Simulation summary

anisotropic Eliashberg theory in r²SCAN gives Sc2TiN3 (I4/mmm, tetragonal) an anisotropic Eliashberg T_c (r2SCAN) of 10.6 K.
anisotropic Eliashberg theory in r²SCAN gives Nb2Si (I4/mcm, tetragonal) an anisotropic Eliashberg T_c (r2SCAN) of 0.4 K.
anisotropic Eliashberg theory in r²SCAN gives Pr2IrPt3 (R-3m, rhombohedral) an anisotropic Eliashberg T_c (r2SCAN) of 3.1 K.